Compound & Space group & Theory & Result \\
\hline
BeGaReO6 & P21212 & r2SCAN+rVV10 & theoretical E_g^dir 4.29 eV \\
double perovskite Cs2InSbCl6 & - & HSEsol & formation energy -1.43 eV per atom \\
LuNiC2 & Amm2 & r²SCAN & bulk modulus B 178 GPa \\
Na2PdCl6 & P21/c & r2SCAN+rVV10 & energy required to liberate one Cl2 molecule 1.20 eV per molecule; mass loss as Cl2 in the first decomposition step 19.4 % \\